Simulation summary

| crystal | case | theory | remark | result |
|---|---|---|---|---|
| amorphous GaZnO_x (Ga/Zn = 1/2) | Zn atom (bonded to 4 O; 2.31 Å from the defect) at an O vacancy (charge 0; the missing O was bonded to 1 Ga and 3 Zn; nearest metals Zn at 1.6 Å, Zn at 1.7 Å, Ga at 1.8 Å, Zn at 2.3 Å and Zn at 3.5 Å) | r2SCAN | such values missed their lab check; a learned potential made the glass | ⁶⁷Zn quadrupole coupling constant (C_Q) 29.0 MHz; EFG asymmetry parameter η 0.55 |
| amorphous Ga-Zn oxide (Ga:Zn = 1:5) | Zn atom (bonded to 4 O; 3.96 Å from the defect) (the lower in coupling of 2 such) at an O vacancy (charge +2; the missing O was bonded to 1 Ga and 3 Zn; nearest metals Zn at 2.3 Å, Zn at 2.4 Å, Zn at 2.5 Å, Ga at 3.1 Å and Zn at 3.4 Å) | LAK on r2SCAN geometries | such values missed their lab check; a learned potential made the glass; includes a lasting rearrangement of the glass | ⁶⁷Zn quadrupole coupling constant (C_Q) 18.7 MHz |
| amorphous InZnO_x (In/Zn = 1/5) | Zn atom (bonded to 4 O; 3.67 Å from the defect) at interstitial H (charge -1; as H on metal; nearest metals Zn at 1.7 Å, Zn at 1.7 Å, Zn at 2.6 Å, In at 2.6 Å and In at 3.3 Å) | HSE06 on r2SCAN geometries | such values missed their lab check; a learned potential made the glass; usually not the lowest form at this charge | ⁶⁷Zn quadrupole coupling constant (C_Q) -24.0 MHz |
| amorphous InGaZnO_x (In/Ga/Zn molar ratio 2/1/3) | Zn atom (bonded to 4 O; 2.14 Å from the defect) at an O vacancy (charge +2; the missing O was bonded to 3 In and 1 Zn; nearest metals Zn at 2.1 Å, In at 2.2 Å, In at 2.4 Å, In at 2.6 Å and In at 3.5 Å) | LAK on r2SCAN geometries | such values missed their lab check; a learned potential made the glass; includes a lasting rearrangement of the glass | ⁶⁷Zn quadrupole coupling constant (C_Q) 27.3 MHz |
| amorphous GaZnO_x (Ga/Zn = 1/1) | Zn atom (bonded to 4 O; 3.16 Å from the defect) at interstitial H (charge -1; as H on metal; nearest metals Zn at 1.7 Å, Zn at 1.7 Å, Zn at 3.2 Å, Ga at 3.3 Å and Ga at 3.3 Å) | HSE06 on r2SCAN geometries | such values missed their lab check; a learned potential made the glass; usually not the lowest form at this charge | ⁶⁷Zn quadrupole coupling constant (C_Q) 16.6 MHz |
| a-InGaZnO$_{4}$ obtained at a quenching rate of 3 K ps⁻¹ | Zn atom (bonded to 5 O; 3.84 Å from the defect) at an O vacancy holding one H (charge -1; as H on metal; the missing O was bonded to 1 In, 1 Ga and 1 Zn; nearest metals Ga at 1.6 Å, In at 1.9 Å, Zn at 1.9 Å, Ga at 3.2 Å and In at 3.5 Å) | HSE06 on r2SCAN geometries | such values missed their lab check; a learned potential made the glass; metals trap two of the electrons, and in HSE06 such forms are almost never as stable as charge +1; includes a lasting rearrangement of the glass | ⁶⁷Zn quadrupole coupling constant (C_Q) -37.1 MHz |
| amorphous In-Zn oxide (In:Zn = 1:2) | Zn atom (bonded to 4 O; 3.98 Å from the defect) at an O vacancy (charge +2; the missing O was bonded to 1 In and 3 Zn; nearest metals Zn at 2.0 Å, Zn at 2.1 Å, Zn at 2.5 Å, In at 2.8 Å and In at 2.9 Å) | LAK on r2SCAN geometries | such values missed their lab check; a learned potential made the glass; includes a lasting rearrangement of the glass | ⁶⁷Zn quadrupole coupling constant (C_Q) 25.7 MHz |
| amorphous InZnO_x (In/Zn = 1/3) | Zn atom (bonded to 4 O; 3.86 Å from the defect) at interstitial H (charge +1; as a hydroxyl; nearest metals Zn at 2.3 Å, Zn at 2.5 Å, In at 2.8 Å, In at 2.8 Å and In at 3.0 Å) | HSE06 on r2SCAN geometries | such values missed their lab check; a learned potential made the glass; includes a lasting rearrangement of the glass | ⁶⁷Zn quadrupole coupling constant (C_Q) 40.7 MHz |
| amorphous Ga-Zn oxide (Ga:Zn = 2:1) | Zn atom (bonded to 4 O; 2.46 Å from the defect) at interstitial H (charge +1; as a hydroxyl; nearest metals Ga at 2.4 Å, Zn at 2.5 Å, Ga at 2.5 Å, Ga at 2.6 Å and Zn at 3.3 Å) | r2SCAN | such values missed their lab check; a learned potential made the glass | ⁶⁷Zn quadrupole coupling constant (C_Q) 8.4 MHz; EFG asymmetry parameter η 0.61 |
| amorphous InZnO_x (In/Zn = 2/1) | Zn atom (neighbours O at 1.84, 1.88 and 1.92 Å; nearest metal Zn at 2.71 Å; 2.68 Å from the defect) at an O vacancy (charge +2; the missing O was bonded to 1 In and 3 Zn; nearest metals Zn at 1.8 Å, Zn at 2.0 Å, In at 2.7 Å, Zn at 2.7 Å and In at 3.3 Å) | LAK on r2SCAN geometries | such values missed their lab check; a learned potential made the glass | ⁶⁷Zn quadrupole coupling constant (C_Q) 53.7 MHz; EFG asymmetry parameter η 0.37 |
| amorphous In-Ga-Zn oxide (In:Ga:Zn = 1:3:6) | Zn atom (bonded to 4 O; 2.99 Å from the defect) at an O vacancy holding two H (charge 0; as two H on metals; the missing O was bonded to 4 Zn; nearest metals Zn at 1.8 Å, Zn at 2.1 Å, Zn at 2.4 Å, Zn at 2.8 Å and Ga at 3.4 Å) | LAK on r2SCAN geometries | such values missed their lab check; a learned potential made the glass | ⁶⁷Zn quadrupole coupling constant (C_Q) 19.2 MHz |
| amorphous GaZnO_x (Ga/Zn = 5/1) | Zn atom (bonded to 4 O; to 5 O without the defect; 2.11 Å from the defect) at an O vacancy (charge +2; the missing O was bonded to 2 Ga and 1 Zn; nearest metals Zn at 2.1 Å, Ga at 2.4 Å, Ga at 2.6 Å, Ga at 2.9 Å and Ga at 3.2 Å) | r2SCAN | such values missed their lab check; a learned potential made the glass | ⁶⁷Zn quadrupole coupling constant (C_Q) 25.4 MHz; EFG asymmetry parameter η 0.15 |